{"formula": "orthorhombic Cd4SSe2Te", "sg": "Amm2, #38", "xc": "Stillinger-Weber (force field)", "average volume per atom [A^3/atom]": 28.4}
{"formula": "CaSbO4", "sg": "P-1", "xc": "HSE06 hybrid DFT", "average volume per atom [A^3/atom]": 14.2}
{"formula": "cubic niobium(II) oxide (NbO)", "sg": "Pm-3m, #221", "case": "C(O) center, sublattice concentration 1/12", "xc": "r2SCAN meta-GGA", "unit-cell parameter a [Å]": 4.228, "average distance from the impurity site to the 4 nearest atoms [Å]": 2.077, "relative variation of the volume per atom [%]": 0.738}
{"formula": "orthorhombic AlGaSb2", "sg": "Pca21, #29", "case": "(100) surface, d_slab = 15.0 Å", "xc": "HSE06 hybrid DFT", "EA [eV]": 4.14}
{"formula": "tetragonal Cu2LuO4", "sg": "I41/a, #88", "xc": "DFT (PBEsol)", "density of electronic states g(E) within roughly 0.4 eV on either side of the Fermi level [states/eV per atom]": 0.396, "spin polarization near the Fermi level [%]": 28.88, "largest single-site spin moment (m_max) [μB]": 0.244}
{"formula": "Fr2NiF4", "sg": "I4/mmm", "xc": "DFT (PBEsol)", "formation energy [eV/atom]": -2.23}
{"formula": "tetragonal BiSn2In9", "sg": "P4/mmm, #123", "case": "neutral In(Sn) center, supercell of 24 atoms", "xc": "rMS-RPBEl", "remark": "doubtful: the cells may differ in a second way, such as a distortion that only some of them made, so their differences needn't come from the stated change", "density of electronic states g(E) within roughly 0.4 eV on either side of the Fermi level [states/eV per atom]": 0.483}
{"formula": "Zn2Pt16Si9", "sg": "P1", "case": "close pair", "xc": "DFT (PBEsol)", "remark": "doubtful: the reference from which the result counts may be unsound", "pair binding energy (negative = bound) [eV]": -0.073}
{"formula": "hexagonal AlCaAsO", "sg": "P63mc, #186", "case": "(11-20) surface, d_slab = 3.9 Å", "xc": "HSE06 hybrid DFT", "calculated minimum direct energy gap [eV]": 3.129}
{"formula": "InZnPt", "case": "(110) thin film, about 11 Å thick, with tin in place of the outermost indium", "xc": "r2SCAN meta-GGA", "work function Φ [eV]": 4.47}
{"formula": "cubic Cs2PoBr6", "sg": "Fm-3m, #225", "case": "neutral Va(Po) center, supercell of 36 atoms", "xc": "DFT (PBEsol)", "total magnetic moment per cell [μB]": 4, "largest single-site spin moment (m_max) [μB]": 0.572}
{"formula": "triclinic MnCl2Br2", "sg": "P-1, #2", "case": "neutral H(i) center, 30-atom simulation cell, with respect to the elemental phases", "xc": "rVV10", "formation energy [eV]": -0.20}
{"formula": "trigonal VAgK2Cl6", "sg": "P-3m1, #164", "case": "(10-10) surface, d_slab = 5.9 Å", "xc": "HSE06 hybrid DFT", "net magnetization [μ_B/atom]": 0.20}
{"formula": "orthorhombic AlPd5Mg2", "sg": "Pbam, #55", "case": "(100) surface, d_slab = 10.8 Å", "xc": "r2SCAN meta-GGA", "E_surf [J/m²]": 1.62}
{"formula": "AgSbS3", "sg": "C2/m", "xc": "PET-OMat-S (machine-learned potential)", "Debye temperature from elastic constants [K]": 186.9}
{"formula": "cubic BiRb3S4", "sg": "I-43m, #217", "xc": "DFT (PBEsol)", "orientationally averaged effective hole mass (harmonic average) [mₑ]": 2.101}
{"formula": "orthorhombic CuAsSe2", "sg": "Pnma, #62", "case": "two-dimensional (2D) nanosheet, 2 layers thick", "xc": "r2SCAN+rVV10", "remark": "doubtful: the gap is so narrow that the bands may be crossed or inverted", "calculated energy band gap [eV]": 0.03}
{"formula": "MgPd2Cu", "sg": "P4/mmm", "case": "neutral Pd-on-Mg antisite, 32-atom cell, from the pure elements", "xc": "HSE06 hybrid DFT", "remark": "doubtful: it includes the strain energy of another functional's geometry", "formation energy [eV]": 1.71}
{"formula": "tetragonal PdRhTi4", "sg": "P4/mmm, #123", "case": "neutral Va(Rh) center, supercell of 54 atoms", "xc": "WC", "density of electronic states g(E) within roughly 0.4 eV on either side of the Fermi level [states/eV per atom]": 0.770}
{"formula": "trigonal Pd6S", "sg": "P-31c, #163", "xc": "r2SCAN meta-GGA", "density of electronic states g(E) within roughly 0.4 eV on either side of the Fermi level [states/eV per atom]": 0.580}
{"formula": "rhombohedral YLiPo2", "sg": "R-3m, #166", "case": "neutral Va(Li) center, 28-atom simulation cell, with respect to the elemental phases", "xc": "AM05", "remark": "doubtful", "formation energy [eV]": 1.56}
{"formula": "rhombohedral Ga4Rh2IrSr", "sg": "R-3m, #166", "case": "neutral Va(Sr) center, 32-atom simulation cell, with respect to the elemental phases", "xc": "PET-OMat-S (machine-learned potential)", "formation energy [eV]": 2.72}
{"formula": "tetragonal uranium dibismuthide (UBi2)", "sg": "P4/nmm, #129", "case": "(100) surface, d_slab = 4.4 Å", "xc": "PBEsol+SOC", "remark": "not the ground state", "net magnetization [μ_B/atom]": 0.56}
{"formula": "monoclinic PdGeS3", "sg": "C2/m, #12", "case": "Pt(Pd) center, with 16.7% platinum", "xc": "r2SCAN+rVV10", "unit-cell parameter a [Å]": 14.21, "lattice parameter b [Å]": 3.465, "length of lattice vector c [Å]": 9.122, "average distance from the impurity site to the 4 nearest atoms [Å]": 2.327, "relative variation of the volume per atom [%]": 0.205}